Computed values

Task: estimate the optB88-vdW//r²SCAN+rVV10 result for the reaction O-H* + SiMe(NMe2)3 → O-SiMe(NMe2)2* + HNMe2 (SiMe(NMe2)3 = tris(dimethylamino)(methyl)silane) on amorphous SiO2 with 4.1 OH/nm² (lateral cell area: 1.45 nm²) (remark: r2SCAN+rVV10 missed its lab check on barriers; one patch of a glass that a learned potential made; the slab has a lower form).
Answer: activation barrier (from the adsorbed state) 0.68 eV, transition-state energy (relative to the separated reactants) -0.78 eV and largest barrier from a minimum on the path itself 0.94 eV

Task: estimate the HSE06-D3(BJ)//r²SCAN+rVV10 result for the reaction SiCl4(g) → SiCl3* + Cl* (dissociative adsorption) at the two atoms of one dimer (bare Si and bare Si) on otherwise Cl-covered Si(001)-2×1 (2.36 nm² cell) (remark: r2SCAN+rVV10 missed its lab check on barriers).
Answer: activation barrier (from the adsorbed state) 0.53 eV, transition-state energy (relative to the separated reactants) -0.11 eV, reverse barrier 2.19 eV and overall barrier (largest rise from any state to a later one) 0.53 eV

Q: What does RPBE//r²SCAN+rVV10 give for the etch step (*Ge)(*Si)SiCl2 + HCl(g) → (*Ge)SiCl3 + *SiH (HCl breaking the Si-Si back bond; once the site has reacted with 1 Cl2) on Cl-terminated Si0.5Ge0.5(100)-(2×1) surface with one Cl per dimer atom (lateral cell area of 1.22 nm²) (remark: r2SCAN+rVV10 missed its lab check on barriers; includes the strain of a crowded layer; one random arrangement of the alloy)?
A: The activation barrier (from the adsorbed state) is 2.18 eV, the transition-state energy (relative to the separated reactants) is 2.24 eV, the reverse barrier is 2.46 eV and the overall barrier (largest rise from any state to a later one) is 2.24 eV.

Q: What does r²SCAN+rVV10 give for the reaction N-H* + Ru(cymene)(chd) → N-Ru(cymene)(chd·H)* (Ru(cymene)(chd) = (1,3-cyclohexadiene)(p-cymene)ruthenium) at a full inhibitor layer of acetylacetone (enol) (bound by Hacac + NH2* → C5H7O2* + NH3; 3.4 per nm²), less one molecule per cell, on NH2/NH-terminated amorphous Si3N4 (4.3 NH2/nm², 4.3 NH/nm²) (lateral cell area: 1.16 nm²) (remark: not checked against measurements; a higher saddle may lie on the way; a spectator ligand has slipped on or left its metal; crowded by its periodic images; from a constrained structure, not a true saddle; its edge-sharing tetrahedra may be unusually reactive; one patch of a glass that a learned potential made; the slab has a lower form)?
A: The activation barrier (from the adsorbed state) is 4.83 eV.